Computed values

Within WC, Pd2CoZr3Ge3 (space group Amm2) is found to have a density of electronic states g(E) within roughly 0.2 eV on either side of the Fermi level of 0.709 states/eV per atom.

Ga6Pd (space group P4/mmm) was studied in SOGGA, where its density of electronic states g(E) within roughly 0.2 eV on either side of the Fermi level equals 0.327 states/eV per atom.